Calculated properties

We ran HSE06 on r2SCAN+rVV10 geometries on polar orthorhombic (Pca21) ZrO2 with Er on 6.25% of the cation sites and compensating vacancies on 1.56% of the O sites ((001) film at 0% biaxial strain, one quasi-random Zr30Er2O63 cell, uniform polarization reversal through the tetragonal structure) (remark: 4f levels left out) and found that its calculated energy gap (at the transition state) is 5.22 eV.
When an O atom (bonded to C, and to Ru of the surface) of intact adsorbed Ru(acac)3 on uncovered (0001) face of ruthenium (coverage 0.63 per nm²) is calculated with RPBE ΔSCF on r2SCAN+rVV10 geometries (remark: its lab check passed, but had no case like this; partly dissociated, with a bond stretched by over 18%), the O 1s binding energy (referenced to the Fermi level, calibrated to one measured line) is 530.59 eV.
When the aqueous equilibrium [As(C3H3O4)(OH)2] ⇌ [As(C3H2O4)(OH)2]⁻ + H⁺ (ligand, in any protonation state: malonate) is calculated with PBE0-D3(BJ)/SMD//B3LYP-D4 with no outer waters and a literature proton hydration energy (remark: the same calculation in ωB97M-V/SMD missed its lab check; the method's mean absolute error on like measurements is 4.1 log units), the pK_a at 25 °C is 8.0.
When an O vacancy holding two H (charge 0) in InGaZnO4 in the amorphous state is calculated with r²SCAN (remark: not checked against measurements; a learned potential made the glass; with the core hole its sign may differ; some sites aren't minima in HSE06; some sites include a lasting rearrangement of the glass), the O 1s core-level shift ΔEB in the initial-state approximation, averaged over all O within 4 Å of the defect and referenced to those atoms without the defect (mean value for 15 sites) is 0.00 eV, the initial-state O 1s core-electron binding energy shift (ΔCEBE) from the same atoms in the defect-free host, averaged over O within 4 Å of the defect, minimum of 15 sites sampled is -0.12 eV, the ΔBE(O 1s) (initial state, with defect minus without for the same atoms, mean over O at r ≤ 4 Å from the defect, max over 15 sites) is 0.08 eV and the 1σ dispersion of the initial-state O 1s binding energy shift among 15 sites, averaged per site over O within 4 Å of the defect, relative to the same atoms without the defect is 0.06 eV.
We ran optB88-vdW//rev-vdW-DF2 on H2O adsorbed on Rh(211) already carrying 7.5 O adatoms per square nanometre (1.07 nm² cell) (remark: the same calculation in rev-vdW-DF2 missed its lab check on clean surfaces) and found that its Ead (negative = bound) is -0.55 eV and its adsorption energy difference from the bare surface (positive if weaker) is 0.11 eV.
We ran rev-vdW-DF2//r2SCAN+rVV10 on the reaction InCl(g) → InCl* (adsorption of a growth species) on bare GaAs (001) slab with a c(4×4)β surface reconstruction (1.28 nm² cell) (remark: not checked against measurements; a bond of the slab itself opens) and found that its Ead (< 0 for a bound adsorbate) is -0.54 eV.
We ran PBEsol on rescaled r2SCAN geometries on an additional O atom in a-Ta4N5 (mean over cells, most stable site half filled in equilibrium with ideal triplet O2 gas) (remark: not checked against measurements; a most stable site has a host atom moved to another place, and a lower one may have been missed; a learned potential made the glass) and found that its log₁₀(p/bar) of the gas at 25 °C is -137.9, its log₁₀(p/bar) of the gas at 100 °C is -108.3 and its log₁₀(p/bar) of the gas at 400 °C is -56.0.
We ran r²SCAN on an In atom (bonded to 6 O; 3.78 Å from the defect) at an O vacancy holding one H (charge -1; as H on metal; the missing O was bonded to 1 In, 1 Ga and 2 Zn; nearest metals Ga at 1.5 Å, Zn at 1.9 Å, In at 2.0 Å, Zn at 2.7 Å and Zn at 2.8 Å) in amorphous indium gallium zinc oxide with an atomic ratio of In:Ga:Zn = 5:1:6 (remark: such values missed their lab check, which had only other elements; a learned potential made the glass; it may ionize in a larger cell; metals trap two of the electrons, and in HSE06 such forms are almost never as stable as charge +1) and found that its ¹¹⁵In quadrupole coupling C_Q (eQV_zz/h) is 182 MHz and its asymmetry ηQ of the quadrupole coupling tensor is 0.39.